Calculated properties

Task: estimate the RPBE//rev-vdW-DF2 result for an adlayer of cod molecules on the (0001) surface of ruthenium (1.02 nm² cell, cod: 1,5-cyclooctadiene) (remark: not checked against measurements).
Answer: mean adsorption energy per adsorbate (negative if bound) (1.0 per nm²) -0.11 eV, mean adsorption energy per adsorbate (negative if bound) (2.0 per nm²) 0.17 eV, mean adsorption energy per adsorbate (negative if bound) (2.9 per nm²) 0.45 eV and mean adsorption energy per adsorbate (negative if bound) (3.9 per nm²) 1.12 eV